When Na<sub>2</sub>MgGeSe<sub>4</sub> in I-4, tetragonal (1 GPa) is calculated with r2SCAN meta-GGA, the V/N is 26 Å^3/atom.
We ran HISS on ordered Mg<sub>0.25</sub>Cd<sub>0.25</sub>Zn<sub>0.5</sub>Te in P-42m, tetragonal and found that its theoretical lowest direct bandgap is 2.499 eV.
We ran r2SCAN meta-GGA on VRuNiAu in Pmmm (remark: doubtful) and found that its lowest Γ-point phonon frequency excluding acoustic modes (imaginary reported as negative) is 102.4 cm^-1.
When RbCuSe in P6<sub>3</sub>/mmc, hexagonal is calculated with OFR2, the hole effective mass (harmonic mean over directions) is 0.162 mₑ.